Simulation summary

amorphous AlF₃, reaction AlH3* → Al vacancy + AlH3(g) at a top Al atom (originally bonded to 5 F), A = 1.39 nm² per surface cell
functional: rev-vdW-DF2//r2SCAN+rVV10
remark: not checked against measurements; a state may be metastable; one site of one small amorphous model
desorption energy of the etch product: 2.90 eV

bare Mo(110) surface, C atom (bonded to 3 H and Pt) of intact adsorbed Pt(MeCp)Me3, areal coverage of 0.89 per square nanometer
functional: RPBE ΔSCF on r2SCAN+rVV10 geometries
remark: its lab check passed, but had no case like this; partly dissociated, with a bond stretched by over 18%
core-level C 1s binding energy (from the Fermi level, calibrated to one measured line): 283.46 eV

HCN_ad → CH_ad + N_ad on RhSi(011) (MnP-type, Si-terminated, axes b < a < c)
functional: RPBE//rev-vdW-DF2
activation barrier from the adsorbed reactant: 2.44 eV
energy of the transition state relative to the gas-phase reactant: 1.97 eV

beryllium–aluminum neutral-atom pair in isolation, lowest electronic state found, classical scattering, repulsive part of the potential, vs. center-of-mass energy
functional: scalar-relativistic LDA
remark: not checked against measurements
momentum-transfer cross section (at 100 eV): 1.53 Å²
momentum-transfer cross section (at 300 eV): 0.727 Å²
momentum-transfer cross section (at 1000 eV): 0.265 Å²
momentum-transfer cross section (at 3000 eV): 0.0830 Å²

displacement of 4 H₂O from [Cu(H₂O)₆]²⁺(aq) by C₇H₃NO₄²⁻(aq) to form [Cu(C₇H₃NO₄)(H₂O)₂](aq), ligand, in any protonation state: dipicolinate
functional: ωB97M-V/SMD//B3LYP-D4 with no outer waters
remark: this method missed its lab check; the method's mean absolute error on like measurements is 8.1 log units
log10 of the binding constant at 25 °C: 24.9
standard Gibbs energy of reaction at 25 °C: -142.2 kJ/mol

amorphous InGaZnO4 of low density (5.24 g/cm³), O atom (bonded to 2 In and 1 Ga at 1.84 to 2.14 Å), defect-free, quenched sample 1
functional: DFT-r2SCAN
remark: such values missed their lab check; a learned potential made the glass; the sign means little, as η is near 1
quadrupole coupling C_Q of ¹⁷O: 4.53 MHz
field-gradient asymmetry η: 0.90

elementary step SiClN(C(CH₃)(NCH₃))(CH₃)* → SiCl* + Me-amd* on NiSi(111) with mixed Ni/Si termination, Me-amd: N,N'-dimethylacetamidinate
functional: rev-vdW-DF2
remark: not checked against measurements
reaction energy (each species adsorbed separately): -0.79 eV

Si-Ge oxidation reaction of Si(SiH₃)₂(OH)-GeH₃ (a molecular model of SiGe) with aqueous peroxyacetic acid, extra explicit H2O: 3, etchant: 1 mol/L, reaction type: multistep oxidation
functional: B3LYP-D4/C-PCM
remark: this method missed its lab check; ωB97M-V's barriers for Ge and SiGe are far above those from measured etch rates
Gibbs energy rise at 25 °C (between the two points that set ωB97M-V's barrier): 81.7 kJ/mol

reaction MoF₆* + H* → MoF₅* + HF* on Si-terminated Mo₅Si₃(110)
functional: optB88-vdW//rev-vdW-DF2
remark: this method puts whole depositions too far uphill
reaction energy (each species adsorbed separately): 0.18 eV

hydroxylated monoclinic HfO2(001), with 7.6 bridging OH per nm², reaction O-H* + AlMe2(OiPr) → O-AlMe(OiPr)* + CH4 (first ligand exchange), lateral cell size 1.06 nm²
functional: r2SCAN+rVV10
remark: charges from the smooth valence density
Bader charge of the reacting H atom at the transition state: 0.36 e
Bader charge of the reacting Al atom at the transition state: 2.39 e
Bader charge of the reacting C atom at the transition state: -0.55 e

nickel monoaluminide (Pm-3m, #221), freestanding 0.61 nm thick membrane with (110) surface orientation, made, slab of 3 atomic layers, ordered Cl adlayer (8.6 atoms/nm²) on the top surface, 300 K, transport along [001]
functional: DFT-r2SCAN
remark: not checked against measurements; the adsorbed atoms are so close that they probably repel and overlap
ballistic conductance per width: 6.22 G₀/nm
ballistic conductance per cross-sectional area: 0.794 ×10¹⁵ S/m²
ratio to the bulk's ballistic conductance per area: 0.804
ratio to the bulk's conductivity (at the same constant relaxation time): 0.646
ratio to the clean film's ballistic conductance (along the same crystal direction): 0.668

Sc-doped layered hexagonal GaN (25% of cation sites, layers held flat), in-plane lattice fixed to that of wurtzite (0001) at -3% biaxial strain, one Ga₃₆Sc₁₂N₄₈ special quasirandom structure
functional: DFT-PBEsol
remark: not checked against measurements
energy relative to the wurtzite film: 532.5 meV per formula unit

3-layer stack of InSe in AbbA BaaB AbbA stacking, stacking notation starts at the bottom, capitals mark anions
functional: DFT (LDA)
remark: not checked against measurements
lattice constant (fixed at the lone layer's): 3.951 Å
electrostatic potential step (vacuum above minus below): 0.0 mV
out-of-plane 2D polarization (positive upward): 0.000 pC/m

wurtzite GaN (P63mc), C on N's site
functional: DFT-HSE06
remark: a charge may not be stable; not checked against measurements
highest stable charge: 1 e
lowest stable charge: -1 e

pseudomorphic Pd overlayer on Ir(100)
functional: DFT-PBEsol
remark: the same calculation in r2SCAN+rVV10 missed its lab check on wetting
energy per atom to add monolayer 1 from the unstrained bulk metal (negative if it wets): -0.56 eV
energy per atom to add monolayer 2 from the unstrained bulk metal: -0.02 eV
energy per atom to add monolayer 3 from the unstrained bulk metal: 0.06 eV
change in surface energy from the first monolayer, against the bulk metal: -1.23 J/m²
binding energy per atom of the first monolayer against free atoms (positive if bound): 5.01 eV
energy per atom to bury the first monolayer under the substrate's top layer: 0.99 eV

F-decorated •Ge≡Ge_3 center in the near-interface region of a HfO₂/Ge(001) stack, 0.6 Å from the bottom HfO₂/Ge(001) interface (interface 2), on the Ge side
functional: HISS
remark: one site in one model; shallow levels aren't counted; a lower structure may be missing; the passivant also bonds to other atoms
stable charge across the gap of Ge: 0.00 e

RhAl (Pm-3m), free-standing 1.8 nm thick (111) film, 21 atomic layers, both faces Al-terminated
functional: PBEsol on rescaled r2SCAN geometries
density of states at the Fermi level: 0.306 states/(eV atom)

sinoite (disilicon dinitride oxide), B-on-Si substitution neighboring H in an interstitial position (B_Si–Hᵢ), charge +1, spin 1/2, about C1 symmetry, nucleus: Si with 1 O at 1.61 Å and 3 N at 1.69 to 1.80 Å, 1.8 Å from the atom with the most spin
functional: DFT-HSE06
remark: the isotropic part lacks core polarization
isotropic ²⁹Si hyperfine coupling a: 23.9 MHz
axial ²⁹Si hyperfine coupling b (A∥ = a + 2b): -0.22 MHz

Σ = 3 asymmetrical [1-10] tilt boundary (33-2)/(-1 -1 14) in b.c.c. tungsten
functional: DFT-r2SCAN
radius of the largest interstitial hole, to the nearest nucleus: 2.15 Å

β-Si₃N₄ (0001) surface without adsorbates, N atom (bonded to H and 2 C, and to Si of the surface; donating an H bond to N) of intact adsorbed HNMe2, areal coverage of 0.67 per square nanometer
functional: PBEsol ΔSCF on r2SCAN+rVV10 geometries
remark: not checked against measurements; the surface is metastable, as it has a lower form
core-level N 1s binding-energy shift (relative to N bonded to H and 2 C in gaseous HNMe2): 1.37 eV

zinc-blende SiGe (F-43m), P on Ge's site next to a vacancy of Si, an ordered alloy, charge 0, spin 1/2, about Cs symmetry, nucleus: Ge with 3 Si at 2.41 to 2.50 Å, 3.64 Å from the atom with the most spin, mean of 2 alike
functional: DFT-HSE06
net spin on the atom (in its Voronoi cell): 0.034 electrons
net s spin on the atom (in its PAW sphere): 0.007 electrons
net p spin on the atom (in its PAW sphere): 0.010 electrons
net d spin on the atom (in its PAW sphere): 0.002 electrons

wet-etch step in which HF in water breaks the Si-C bond of the SiC or SiCO model cluster SiF₃-CH(SiH₃)₂, 1 M etchant, 3 more waters treated explicitly, associative channel
functional: DLPNO-CCSD(T)/CBS//B3LYP-D4 plus ωB97M-V/SMD solvation
remark: this method missed its lab check; the change with temperature is unreliable
log10 of the Eyring rate per bond in s⁻¹ (80 °C, 1 mol/L of etchant): -12.6

amorphous In-Ga-Zn oxide (In:Ga:Zn = 2:2:1), O atom (bonded to 2 In and 1 Ga; 2.94 Å from the defect) at interstitial H (charge -1; as H on metal; nearest metals Ga at 1.5 Å, Ga at 2.5 Å, In at 2.6 Å, In at 3.0 Å and In at 3.1 Å)
functional: DFT-r2SCAN
remark: not checked against measurements; a learned potential made the glass; usually not the lowest form at this charge; includes a lasting rearrangement of the glass; without the cell's charged background, about 0.2 eV higher per unit of positive charge; with the core hole its sign may differ
initial-state O 1s binding-energy shift (relative to its element's mean in the defect-free film): -0.18 eV
initial-state O 1s binding-energy shift (relative to the same atom without the defect): -0.01 eV

amorphous 2:1:3 indium-gallium-zinc oxide, O atom (bonded to 1 In, 1 Ga and 2 Zn; 3.83 Å from the defect) at an O vacancy holding one H (charge -1; as H on metal; the missing O was bonded to 2 In, 1 Ga and 1 Zn; nearest metals In at 2.1 Å, Zn at 2.1 Å, Ga at 2.1 Å, In at 2.2 Å and Zn at 3.3 Å)
functional: DFT-r2SCAN
remark: such values missed their lab check; a learned potential made the glass; metals trap two of the electrons, and in HSE06 such forms are almost never as stable as charge +1; includes a lasting rearrangement of the glass
quadrupole coupling C_Q of ¹⁷O: 3.43 MHz
field-gradient asymmetry η: 0.39

CCHCHC(CH)CHC adsorbed on Ru(0001)
functional: RPBE//rev-vdW-DF2
remark: the same calculation in rev-vdW-DF2 missed its lab check
formation energy (against CH4(g) and H2(g)): 8.80 eV

the intermediate in the aqueous cleavage of the Ga-O bond of [Ga(OH)3-OSi(OH)3]⁻ (a cluster model of a silicate of Ga) by F⁻, 3 further explicit waters, etchant at 1 mol/L, a path on which the metal first binds the new group; at this point: with the bond whole and a new group other than water on the metal
functional: B3LYP-D4/C-PCM
remark: continuum solvation is poor at so high a charge
Ga-O distance (bond to the leaving group): 1.912 Å
Ga-F distance (new bond): 2.075 Å
angle between the new bond and the bond to the leaving group: 89 degrees

amorphous SiO₂ film surface with an areal OH density of 4.1/nm², reaction O-H* + Hf(OiPr)4 → O-Hf(OiPr)3* + iPrOH (Hf(OiPr)4 = tetraisopropoxohafnium) at a full inhibitor layer of (dimethylamino)trimethylsilane (bound by SiMe3(NMe2) + H* → SiC3H9* + C2H7N; 2.8 per nm²), less one molecule per cell,, in-plane cell area 1.45 nm², pressure of the gas 10 Pa
functional: transition-state theory on r2SCAN+rVV10
remark: not checked against measurements; from a constrained structure, not a true saddle; one patch of a glass that a learned potential made; the slab has a lower form; with estimated vibrations
log10 of the reverse rate constant in s⁻¹ (250 °C): 6.2
log10 of the reaction probability per collision (250 °C): -2.0

gas-phase oxidative addition of SiH₂Cl₂ to RhH(CO)₃ to form RhH(SiH₂Cl)Cl(CO)₃
functional: ωB97M-V//ωB97X-D3(BJ)
remark: this method missed its lab check on transition metals' reaction enthalpies
reaction enthalpy at 298 K: -0.4 kJ/mol
Gibbs energy of reaction at 100 °C and 1 bar: 62.5 kJ/mol
Gibbs energy of reaction at 200 °C and 1 bar: 80.1 kJ/mol
Gibbs energy of reaction at 300 °C and 1 bar: 97.6 kJ/mol
Gibbs energy of reaction at 400 °C and 1 bar: 115.1 kJ/mol

chlorine–barium neutral-atom pair in isolation, lowest electronic state found, classical scattering, repulsive part of the potential, vs. center-of-mass energy
functional: scalar-relativistic LDA
remark: not checked against measurements
momentum-transfer cross section (at 100 eV): 4.83 Å²
momentum-transfer cross section (at 300 eV): 2.86 Å²
momentum-transfer cross section (at 1000 eV): 1.40 Å²
momentum-transfer cross section (at 3000 eV): 0.677 Å²

an extra Mo atom in amorphous AlN, charge +3, Fermi level at mid-gap, mean over cells' lowest sites
functional: PBEsol on r2SCAN geometries
remark: not checked against measurements; a learned potential made the glass
solution energy (against bulk Mo): 3.99 eV
solution energy (against a free Mo atom): -3.13 eV

isolated slab with 8 metal-atom layers built from bulk P21/c Hf₀.₅Zr₀.₅O₂ in the (-101) orientation, alternating Hf and Zr planes, 2 H₂O adsorbed per 35 Å² cell on each surface
functional: r2SCAN+rVV10
remark: not checked against measurements
spacing between cation layers 1 and 2 (counted from the surface, mean of both faces): 1.896 Å
spacing between cation layers 2 and 3 (counted from the surface, mean of both faces): 2.008 Å
spacing between cation layers 3 and 4 (counted from the surface, mean of both faces): 1.980 Å
spacing between cation layers 4 and 5 (counted from the surface, mean of both faces): 1.970 Å

Ag (Fm-3m), free-standing 1.31 nm diameter [100] nanowire, 32 atoms per repeat
functional: RPBE on rescaled r2SCAN geometries
remark: this method missed its lab check on elements' work functions
work function: 3.98 eV